formula & space group & system & method & remark & surface energy [J m-2] \\
\hline
HfZr(11$\bar{2}$1) & P$\bar{6}$m2 & - & r²SCAN & - & 2.1 \\
Ni8Ir3 & C2/m & (112) surface & r²SCAN & - & 2.3 \\
La$_{3}$Ga$_{3}$Al$_{2}$SnO$_{14}$(10$\bar{1}$2) & P321 & - & r²SCAN & - & 1.5 \\
AgZn2AlSe4 & I-42m & (102) surface & r²SCAN & - & 0.4 \\
La$_{3}$As$_{2}$Cl(001) & Immm & - & r²SCAN & - & 0.8 \\
Ba$_{3}$PbCl$_{4}$F$_{4}$(001) & P4mm & - & r2SCAN+rVV10 & - & 0.3 \\
W$_{3}$Mo$_{4}$(110) & I4/mmm & - & r²SCAN & - & 3.2 \\
Ca2InTaO6 & R3 & (02-21) surface & r²SCAN & - & 1.4 \\
Tl$_{2}$CdSnTe$_{4}$(110) & I$\bar{4}$2m & - & r²SCAN & may be polar & 0.4 \\
DyRuB$_{2}$(101) & Pnma & - & r²SCAN & - & 1.8 \\
Rb2S2 & P-62m & (21-30) surface & r2SCAN+rVV10 & - & 0.4 \\
Ni$_{5}$Si(010) & Cmmm & - & r²SCAN & - & 2.4 \\